DFT results

AgCu<sub>2</sub>Al<sub>3</sub> in P2/m, No. 10
functional: DFT (PBEsol)
density of states within about 0.2 eV of the Fermi level: 0.314 states/eV per atom

TaZrC<sub>2</sub> in P4/mmm, No. 123
functional: r2SCAN meta-GGA
density of states within about 0.2 eV of the Fermi level: 0.269 states/eV per atom
mean Fermi velocity: 8.023 10⁵ m/s

Ga<sub>2</sub>TeS in P4/mmm, No. 123, at 1 GPa
functional: revPBE
density of states within about 0.2 eV of the Fermi level: 0.313 states/eV per atom
mean Fermi velocity: 9.461 10⁵ m/s

ZrN in P6<sub>3</sub>/mmc, No. 194, +1% uniaxial strain along [0001], other dimensions held
functional: PBEsol+SOC
density of states within about 0.2 eV of the Fermi level: 0.399 states/eV per atom
mean Fermi velocity: 4.517 10⁵ m/s

Ni<sub>2</sub>TaSi in P4mm, No. 99
functional: r2SCAN meta-GGA
density of states within about 0.2 eV of the Fermi level: 0.704 states/eV per atom
mean Fermi velocity: 3.748 10⁵ m/s

Heusler ScAg<sub>2</sub>In
functional: DFT-LDA
density of states within about 0.2 eV of the Fermi level: 0.389 states/eV per atom
mean Fermi velocity: 6.267 10⁵ m/s

BaSrSi<sub>4</sub> in P-3m1, No. 164
functional: LDA (VWN)
density of states within about 0.2 eV of the Fermi level: 0.272 states/eV per atom

AlBNP in P3m1, No. 156
functional: r²SCAN+rVV10
density of states within about 0.2 eV of the Fermi level: 0.120 states/eV per atom